Calculated properties

compound; space group; method; remark; magnetization M [Bohr magnetons per atom]
Pd5AgAu3In; C2/m; r2SCAN; -; 0.00
BaThAl; R-3m; r2SCAN+rVV10; -; 0.00
LaCu3Ti4O12; Im-3; r2SCAN+U; the magnetic order is undecided; 0.10
Pb2UO5; Pbcn; HSE06+D3; -; 0.00
RbW3O7F5; C2/m; r2SCAN+rVV10; -; 0.00
NH4In4I5; P-4; r2SCAN; -; 0.00
Y3InSe6; Pnnm; r2SCAN; -; 0.00
YSc3Hf5Ge8Se24; Cm; r2SCAN; -; 0.00
AgTaS3; Cmcm; r2SCAN; -; 0.00
Co2GaGe; Pmn21; r2SCAN; -; 0.00
Fe3Co2B3; I-42m; r2SCAN; -; 1.16
MnFe3Co4; Im-3m; r2SCAN; -; 2.36
BSBr; Pca21; HSE06+D3; -; 0.00
LiBe2AlTe4; I-42m; r2SCAN; -; 0.00
Hf3ZrC4; R-3m; r2SCAN; -; 0.00
NbS (niobium monosulfide); P-6m2; r2SCAN; -; 0.00
Sr3ONF; Imm2; HSE06; -; 0.00
CaY2Be2P4ON10; Pc; r2SCAN; -; 0.00
GaCrMoO6; P42nm; r2SCAN+U; -; 0.00
t-barium tetrafluorostannate; -; r2SCAN; -; 0.00
AlGeAsO6; P321; r2SCAN+rVV10; -; 0.00
CdAlAsS; Pmn21; r2SCAN; -; 0.00
MoGa32Sn7Sb16Te8; P-42m; r2SCAN+rVV10; -; 0.00
IrSiSe3; R-3; rev-vdW-DF2; -; 0.00